Computed values

the cobalt aluminum oxide CoAl2O4 (space group Fd-3m) (+2.4% (001) biaxial strain) was studied in PET-OMat-S (machine-learned potential), where its strain energy per atom equals 7.862 meV per atom and its average in-plane stress (σ_xx + σ_yy)/2 (tensile > 0) equals 5.328 GPa.
Within PET-OMAD-S (machine-learned potential), Cd5Ge3H (space group I4/mcm) is found to have a softest optical mode frequency at q = 0 (negative if unstable) of -48.10 cm-1.
GaSb (space group F-43m) (on the lattice of InSb) was studied in PBE, where its average nearest-neighbor distance equals 2.873 Å and its average Ga-site bond length (4 nearest neighbors) equals 2.873 Å.
NaAuClI (space group Pmm2) was studied in MACE-MPA-0+D3(BJ) (machine-learned potential), where its cell volume per atom equals 27.0 Å³/atom.
Within PET-OMat-S+D3(BJ) (machine-learned potential), HfSSe (space group P2/m) (uniaxially strained by +0.5% along [001]) is found to have a softest optical mode frequency at q = 0 (negative if unstable) of 60.85 cm-1.
Within LDA, Rb2Cs2PBr (space group R-3m) (lattice parameters set to Rb2Cs2PCl values) is found to have a B_0 of 16 GPa.
intermetallic LaIn3 (space group Pm-3m) was studied in PBE, where its B_0 equals 50 GPa.
A sheet of lead telluride PbTe was studied in PBEsol, where its valence band maximum below the vacuum level equals 4.97 eV.
Within MACE-MPA-0 (machine-learned potential), intermetallic NbV (space group Cmmm) (-2.4% (010) biaxial strain) (remark: without LO-TO splitting) is found to have a highest phonon wavenumber at q = 0 (without LO–TO splitting) of 212 cm-1.
Within r²SCAN, hexagonal Ni3N is found to have a cell volume per atom of 9.6 Å³/atom.
GeSi5N8 (space group Pm) ((001) plane strained biaxially by +3%, remaining dimensions unchanged) was studied in PBE+D3(BJ), where its conduction-band effective mass equals 0.50 m0.
hcp Lu (P = 6 GPa) was studied in PBE, where its N(E) within ~0.2 eV of E_F equals 1.544 states/eV per atom.
the sodium lithium tantalum oxide NaLiTa2O6 (space group R32) was studied in MACE-MPA-0 (machine-learned potential), where its C44 equals 80.20 GPa, its Hill-averaged Poisson ratio equals 0.246, its longitudinal sound velocity v_l (polycrystalline) equals 6.049 km s⁻¹, its S-wave velocity of the polycrystalline material equals 3.510 km s⁻¹ and its elastic Debye temperature θ_D equals 511.8 K.
the titanium molybdenum carbide Ti2Mo2C3 (space group R3m) (+1% (0001) biaxial strain) was studied in PBEsol, where its cell volume per atom equals 11.3 Å³/atom.
the indium gallium selenide InGaSe2 (space group I222) (-0.75% (001) biaxial strain) was studied in PET-OMAD-S (machine-learned potential), where its cell volume per atom equals 24.2 Å³/atom.
the silver aluminum gallium selenide Ag2AlGaSe4 (space group Aem2) was studied in r²SCAN (remark: doubtful: it includes the strain energy of another functional's geometry), where its ΔE_f equals -0.58 eV/atom.